CaF₂ (#225), chlorine diffusing interstitially, fluorite-type, q=+1 by DFT-HSE06 → migration barrier (in all three dimensions) 1.05 eV
RbMnCl3 (Pm-3m), (100) surface, ending in half a plane of RbCl over MnCl2 by r2SCAN+U → surface energy 0.3 J/m²
Hf₅Te₄ (#87), single silicon impurity atom by DFT-r2SCAN (remark: it replaces Te; with a chemical potential of -1.36 eV for the replaced atom) → heat of solution from its element -0.38 eV
CaMg₂N₂(101̄1) (#164), top layer Mg, then N, from the bulk band edges by DFT-r2SCAN → ionization potential 3.2 eV
La₃MnGaS₇(101̄0) (#173), top layer S, then S and La, from the bulk band edges by DFT-r2SCAN → ionization potential 5.7 eV
A-La₂O₃, yttrium incorporated on the lanthanum sublattice next to the oxygen vacancy (YLa–VO) by DFT-HSE06 → binding energy (positive if they attract) (Fermi level at the host's own trapped hole's level) 0.25 eV, binding energy (positive if they attract) (Fermi level at mid-gap) 0.39 eV, binding energy (positive if they attract) (between neutral defects) 0.12 eV
okayamalite (Ca₂SiB₂O₇), lanthanum incorporated on the calcium sublattice (LaCa) by r2SCAN with HSE06 band edges → emission width at 300 K (hole capture at charge -1) 0.89 eV
Li2TaNbO6 (R3), interstitial H, in the growth that favours it most by r2SCAN with HSE06 band edges → formation energy with Fermi level at valence band top (charge +1) -2.56 eV, formation energy with Fermi level at valence band top (charge 0) 1.65 eV, formation energy with Fermi level at valence band top (charge -1) 6.30 eV
Sn2TaNbS4 (P-6m2), (10-10) surface, ending in Ta over Sn2S4 by DFT-r2SCAN → work function 4.2 eV
WS2 (P63/mmc), B migration by the interstitial mechanism, bulk 2H, charge -1 by DFT-HSE06 → migration barrier (within the (0 0 1) plane) 1.76 eV
Y2O3 (Ia-3), Ge migration by the interstitial mechanism, bixbyite, charge +4 by DFT-HSE06 → migration barrier (in all three dimensions) 2.15 eV
Nb(S2)(P2S6) (Cmce), (111) surface, ending in S over 2 S, from the bulk band edges by r2SCAN+rVV10 → electron affinity 4.2 eV
zinc-blende ZnSe (F-43m), N on Se's site, in the growth that favours it most by r2SCAN with HSE06 band edges → formation energy with Fermi level in mid gap 1.70 eV
Ca2MgAs2 (Cmc21), Cr on Mg's site by DFT-HSE06 → transition level above valence band (+1/0) 0.27 eV, transition level below conduction band (+1/0) 1.62 eV, transition level above valence band (0/-1) 0.96 eV, transition level below conduction band (0/-1) 0.94 eV
Sr3NF3 (Pm-3m), (110) surface, ending in half a plane of Sr2F2 over SrNF, from the bulk band edges by DFT-HSE06 (remark: The ionisation energy lies outside the usual range, so it may be wrong) → ionization potential 1.8 eV
ZnS (#156), phosphorus incorporated on the sulfur sublattice (PS), crystallographic site 1a located at 0, 0, 0.09 by r2SCAN with HSE06 band edges → transition level above valence band (0/-1) 1.08 eV, transition level below conduction band (0/-1) 2.30 eV [lab value: ZnS (phase not stated): defect level above the valence band 0.55 eV (for P, acceptor)]
In₂Ta₃Cl₉ (#12), chlorine vacancy (VCl), 4i site, fractional coordinates 0.27, 0, 0.3, growth regime where this defect forms most readily by r2SCAN+rVV10 with HSE06 band edges → formation energy with Fermi level at valence band top (charge +1) 0.63 eV
CaMgSe₂ (#166), magnesium self-interstitial (Mgᵢ) by DFT-HSE06 (remark: further charges may be stable) → transition level above valence band (+2/+1) 2.54 eV, transition level below conduction band (+2/+1) 0.83 eV, transition level above valence band (+1/0) 3.18 eV, transition level below conduction band (+1/0) 0.19 eV
Sr₂Ca(BO₃)₂ (#166), oxygen vacancy (VO) by r2SCAN with HSE06 band edges (remark: further charges may be stable; The perfect crystal gains by a distortion that a defect or a carrier set off in another calculation, so it is probably unstable at 0 K, and these numbers are for the undistorted form) → zero phonon line (hole capture at charge +1) 2.67 eV, relaxation energy (hole capture at charge +1) 2.15 eV, mean phonon energy (hole capture at charge +1) 78 meV, lower bound on the Huang Rhys factor (hole capture at charge +1) 27.5, classical barrier to nonradiative capture (hole capture at charge +1) 0.03 eV
Ag₂MgSnS₄ (#111), vanadium incorporated on the tin sublattice by r2SCAN with HSE06 band edges → zero phonon line (electron capture at charge +1) 0.95 eV, relaxation energy (electron capture at charge +1) 0.27 eV, mean phonon energy (electron capture at charge +1) 42 meV, lower bound on the Huang Rhys factor (electron capture at charge +1) 6.4, classical barrier to nonradiative capture (electron capture at charge +1) 0.43 eV, emission peak if radiative (electron capture at charge +1) 0.68 eV
BaCa₂MgSi₂O₈ (#147), barium vacancy (VBa) by DD-RSH-CAM (remark: further charges may be stable) → transition level above valence band (+2/0) 1.67 eV, transition level below conduction band (+2/0) 7.13 eV, transition level above valence band (0/-1) 2.40 eV, transition level below conduction band (0/-1) 6.40 eV, transition level above valence band (-1/-2) 2.45 eV, transition level below conduction band (-1/-2) 6.35 eV
MnSc2O4 (Fd-3m), (111) surface, ending in half a plane of Sc over Mn by r2SCAN+U → moment within spheres of topmost atoms (Mn) 3.77 μB
PdAl₂ (#225), neutral aluminum vacancy (VAl), under aluminum-rich conditions by DFT-r2SCAN → unrelaxed formation energy 2.19 eV, change of net moment 0.0 μB
SrBON(011) (#14), top layer SrN, then SrO, from the bulk band edges by DFT-r2SCAN → electron affinity -0.1 eV
Fe₅Ni₃ (#65) by DFT-r2SCAN → formation energy 0.0 eV per atom
MoSeS (#164), sulfur vacancy (VS) by r2SCAN+rVV10 with HSE06 band edges → unpaired electrons (charge 0) 0.00, unpaired electrons (charge -1) 1
zircon-type CeSiO₄, nitrogen incorporated on the oxygen sublattice (NO), in the growth limit that most favours this defect by r2SCAN with HSE06 band edges → formation energy with Fermi level in mid gap 3.58 eV
tetragonal MgF₂(101), top layer F, then Mg, from the bulk band edges by DFT-r2SCAN → electron affinity 1.3 eV
PdF₂ (#14) by r2SCAN+rVV10 → exfoliation energy 23.9 meV/Å², exfoliation energy 84 meV/atom, layer ionisation energy 7.40 eV, layer electron affinity 6.07 eV
In₂O₃(010) (#60), top layer O, then 2 O by DFT-r2SCAN → filled surface states above valence top 0.98 eV, tensile surface stress averaged over directions 1.6 N/m
WCo₇(101̄1) (#187), top layer 2 Co, then WCo by DFT-r2SCAN → work function 4.5 eV
CrTe₂ (#164) by r2SCAN+rVV10 → layer net moment 2.5 μB per formula unit, layer thickness between outermost nuclei 3.36 Å, layer strain when freed -4.2 %, layer spacing in the crystal 6.12 Å, shortest contact between layers 3.76 Å